Computed values

HSEsol predicts that Ga4NAsPSb (C2) (remark: doubtful: it includes the strain energy of another functional's geometry) has an energy relative to the composition-weighted average of Ga4NAs2Sb and Ga4NP2Sb in their I-42m forms of -0.776 meV/atom.